DFT results

ordered Mg$_{0.25}$Cd$_{0.25}$Zn$_{0.5}$Se (P3m1) by GGA-PBE => orientationally averaged effective hole mass (harmonic average) 0.322 m_e
ordered Hf$_{0.5}$Ti$_{0.5}$S$_2$ (P2$_1$/m) by GGA-PBEsol (remark: doubtful) => orientationally averaged effective hole mass (harmonic average) 0.340 m_e
α-BiB3O6 (C2), +2.25% biaxial strain in the (100) plane by GGA-PBEsol (remark: doubtful) => orientationally averaged effective hole mass (harmonic average) 1.596 m_e
K$_3$Ta$_2$NbO$_9$ (P$\bar{3}$m1) by GGA-PBE (remark: doubtful) => orientationally averaged effective hole mass (harmonic average) 1.527 m_e
Zr3SiO8 (Pmmm) by LAK => orientationally averaged effective hole mass (harmonic average) 1.142 m_e
Hf$_3$GeO$_8$ (P$\bar{4}$3m), (111) biaxial strain, ε$_∥$ = +2%, ε$_⊥$ = 0 by GGA-PBE (remark: doubtful) => orientationally averaged effective hole mass (harmonic average) 1.880 m_e
ordered GaSe$_{0.75}$S$_{0.25}$ (P3m1), +1% (0001) biaxial strain by PBE+D3 => orientationally averaged effective hole mass (harmonic average) 0.234 m_e, mean in-plane stress σ$_∥$ (positive = tensile) 1.002 GPa
YAl$_5$N$_6$ (P2/m) by GGA-PBEsol => orientationally averaged effective hole mass (harmonic average) 0.515 m_e